First-principles data

We ran HISS on a (110)-oriented surface of Sc-Zn-Ga compound Sc2ZnGa (No. 225) (slab thickness = 7.0 Å) and found that its calculated band gap Eg is 0.00 eV.